Compound; Space group; Method; Remark; Total magnetic moment per atom [μB per atom]; measured
wolframite-type WNiO4; -; r2SCAN+U; in its own antiferromagnetic order; 0.00; -
Ce15B8N25; R-3c; r2SCAN+rVV10; -; 0.10; -
C15 Co2Sc; -; r2SCAN+rVV10; -; 0.69; -
cubic MnTlCl3; -; HSE06; in its own antiferromagnetic order; 0.00; -
AlB2-type MnB2; -; r²SCAN; in its own antiferromagnetic order; 0.00; saturation moment per atom 0.0633 μB (AlB2 type)
CoP; Pnma, #62; revPBE; -; 0.00; -
ZnEu2Ge2OS6; P-421m, #113; optB88-vdW; in its own antiferromagnetic order; 0.00; -
MnPb2O4; P-421c, #114; revTPSS; in its own antiferromagnetic order; 0.00; -
CeNi2Al3; P6/mmm; PBE0; -; 0.16; -
IrCr3; Pm-3n, #223; LDA; -; 0.00; -
Ti5Si3; P63/mcm, #193; B3LYP; -; 0.00; -
rhombohedral FeBiO3; R3c, #161; revPBE; in its own antiferromagnetic order; 0.00; FeBiO3 (perovskite): saturation moment per atom 0.01 μB (in a saturating field, 5 K, weak ferromagnetism of canted antiferromagnet, epitaxial film, SQUID magnetometry)